Computed values

Mo (Im-3m), Zn migration by the vacancy mechanism, path: the lowest for long-range travel, on Mo's site, paired with a vacancy of Mo
functional: r²SCAN
remark: the same calculation in PBEsol missed its lab check
migration volume (positive if pressure raises the barrier): 0.5 Å^3
biaxial strain sensitivity of the activation energy for migration, (110) plane, tension positive, signed minimum over orientations: -49 meV/%
maximum ∂E_m/∂ε_biax over orientations, (110) plane, tensile strain positive: 37 meV/%
min. dE_m/dε over orientations (uniaxial stress ∥ [100], tensile ε > 0): -6 meV/%
highest change in migration barrier per unit tensile strain over all orientations, uniaxial stress along [100]: 0 meV/%